r2SCAN+rVV10 run on tetragonal Hf₀.₅Zr₀.₅O₂ (P42/nmc) with cation sites 12.5% occupied by W and 6.25% vacant as charge compensation, relaxed lattice parameters and positions (zero stress), one Zr₁₄Hf₁₂W₄O₆₄ SQS, no configurational averaging (remark: the tetragonal cell is distorted, and is tetragonal only on average) finished: effective coordination number of W = 5.0, mean bond length of W = 1.876 Å, effective coordination number of Hf = 6.8, mean bond length of Hf = 2.141 Å, effective coordination number of Zr = 6.7, mean bond length of Zr = 2.145 Å
r2SCAN+rVV10 run on P42/nmc tetragonal Hf₀.₅Zr₀.₅O₂ containing 12.5% yttrium and 6.25% tungsten on the metal sites, relaxed lattice parameters and positions (zero stress), one Hf₁₃Zr₁₃Y₄W₂O₆₄ SQS, no configurational averaging (remark: the tetragonal cell is distorted, and is tetragonal only on average) finished: effective coordination number of W = 5.4, mean bond length of W = 1.890 Å, effective coordination number of O = 3.1, mean bond length of O = 2.118 Å
r2SCAN+rVV10 run on antipolar orthorhombic (Pbca) HfO₂ with W on 12.5% of the cation sites and charge-compensating vacancies on 6.25% of the cation sites, relaxed lattice parameters and positions (zero stress), one Hf₂₆W₄O₆₄ SQS, no configurational averaging finished: effective coordination number of W = 5.7, mean bond length of W = 1.950 Å, effective coordination number of Hf = 6.7, mean bond length of Hf = 2.126 Å, effective coordination number of O = 3.1, mean bond length of O = 2.089 Å
r2SCAN+rVV10 run on tetragonal (P42/nmc) HfO2 with W on 6.25% of the cation sites and compensating vacancies on 3.12% of the cation sites, stress-free, one quasi-random Hf29W2O64 cell (remark: the tetragonal cell is distorted, and is tetragonal only on average) finished: effective coordination number of W = 5.0, mean bond length of W = 1.870 Å, effective coordination number of Hf = 6.5, mean bond length of Hf = 2.123 Å, effective coordination number of O = 3.0, mean bond length of O = 2.095 Å
r2SCAN+rVV10 run on polar orthorhombic Hf₀.₅Zr₀.₅O₂ (space group Pca2_1) with 3.12% of the cations replaced by Mg and 3.12% by W, relaxed lattice parameters and positions (zero stress), one Hf₁₅Zr₁₅MgWO₆₄ SQS, no configurational averaging finished: effective coordination number of W = 6.3, mean bond length of W = 1.971 Å, effective coordination number of O = 3.4, mean bond length of O = 2.126 Å